First-principles data

Formula	Symmetry	Case	Method	Result
Rb2KAsF6	Fm-3m	+2.25% shear strain between [001] and [110]	r2SCAN	energy relative to the unstrained cell 0.216 meV/atom; shear stress 0.150 GPa
SnTiBa2O6	P4/mmm, no. 123	(001) biaxial strain, ε∥ = -1.5%, ε⊥ = 0	CHGNet 0.3.0 (machine-learned potential)	energy relative to the unstrained cell 7.162 meV/atom; mean in-plane stress, positive in tension -5.645 GPa
ordered Na0.5Li0.5S	P3m1, no. 156	(0001) biaxial strain, ε = +1.5%	PET-OMat-S (machine-learned potential)	energy relative to the unstrained cell 1.984 meV/atom; mean in-plane stress, positive in tension 1.029 GPa
anhydrite (CaSO4)	Cmcm	+1.6% uniaxial strain along [100]	MACE-MPA-0 (machine-learned potential)	energy relative to the unstrained cell 0.912 meV/atom; uniaxial stress, positive in tension 1.338 GPa
Y2La2N3F3	Pm, no. 6	-0.8% axial strain in the [001] direction	SevenNet-0 (machine-learned potential)	energy relative to the unstrained cell 0.266 meV/atom; uniaxial stress, positive in tension -0.613 GPa
orthorhombic Ba2SiO4	Pnma	+1.5% biaxial strain in the (010) plane, other dimensions held	PET-OMAD-S (machine-learned potential)	energy relative to the unstrained cell 3.761 meV/atom; mean in-plane stress, positive in tension 2.424 GPa
Ti3NiSi4	Pm	-4.5% biaxial strain in the (100) plane	MACE-MPA-0 (machine-learned potential)	energy relative to the unstrained cell 35.58 meV/atom; mean in-plane stress, positive in tension -8.789 GPa
ordered GaTe0.75S0.25	P3m1, no. 156	(0001) biaxial strain, ε = -1%	PBE+D3	energy relative to the unstrained cell 1.656 meV/atom; mean in-plane stress, positive in tension -0.885 GPa